DFT results

| compound | method | remark | rate per path of exchange with a surface atom (25 °C) [s⁻¹] | rate per path of exchange with a surface atom (100 °C) [s⁻¹] | rate per path of exchange with a surface atom (250 °C) [s⁻¹] | rate per path of exchange with a surface atom (400 °C) [s⁻¹] |
|---|---|---|---|---|---|---|
| Cu monomer on Mo(110) with a quarter of the first-layer atoms replaced by Ge | transition-state theory on r2SCAN+rVV10 | not checked against measurements; the added element's arrangement is assumed; the prefactor is assumed, and may be tenfold off | 1.0 | 290 | 180000 | 6.4e+06 |